At the evGW@r2SCAN level, orthorhombic Li<sub>2</sub>Ba<sub>2</sub>BiSb (Imma, No. 74) (+2% equibiaxial strain in (001), other strain components zero) shows a calculated lowest direct bandgap of 1.018 eV.
At the vdW-DF3-opt2 level, Ta3NbO10 (Cm) (+0.8% biaxial strain in the (001) plane) shows a calculated lowest direct bandgap of 1.924 eV.
At the HSE06 level, Hg2Mg5S4Se3 (R3m) shows a calculated lowest direct bandgap of 1.176 eV.
According to WC, trigonal Li<sub>2</sub>Ta<sub>2</sub>SeTe<sub>3</sub> (P3m1, No. 156) has a calculated lowest direct bandgap of 0.814 eV.
At the RS-DDH level, trigonal MgCdZn<sub>4</sub>Se<sub>6</sub> (P3m1, No. 156) shows a calculated lowest direct bandgap of 2.091 eV.
At the mBJ level, trigonal Ga<sub>2</sub>Al<sub>2</sub>SbAs<sub>3</sub> (P3m1, No. 156) shows a calculated lowest direct bandgap of 0.724 eV.
According to QSGW, cubic KBiHfTiO<sub>6</sub> (F-43m, No. 216) has a calculated lowest direct bandgap of 2.769 eV.
According to r²SCAN, rhombohedral Na<sub>3</sub>ScCl<sub>6</sub> (R3, No. 146) (same cell size and shape as Na<sub>3</sub>LuCl<sub>6</sub>) has a calculated lowest direct bandgap of 4.603 eV.
At the PBEsol level, monoclinic calcium pyroniobate (Ca<sub>2</sub>Nb<sub>2</sub>O<sub>7</sub>) (C2/m, No. 12) (+1% (001) biaxial strain) shows a calculated lowest direct bandgap of 4.155 eV.
Experimentally, SrO (phase not stated) at ambient pressure has a smallest direct gap of 5.79 eV (2 K, at X). At the r2SCANh level, CsCl-type strontia (external pressure of 10 GPa) shows a calculated lowest direct bandgap of 4.086 eV.
At the M06-SX level, orthorhombic YBiO<sub>2</sub>Se (Cmcm, No. 63) shows a calculated lowest direct bandgap of 3.107 eV.
At the HSE06 level, triclinic AlGa<sub>4</sub>NP<sub>4</sub> (P1, No. 1) (-0.8% (001) biaxial strain) shows a calculated lowest direct bandgap of 2.546 eV, an E(ε) − E(0) of 1.460 meV per atom and a mean in-plane stress σ<sub>∥</sub> (positive = tensile) of -1.602 GPa.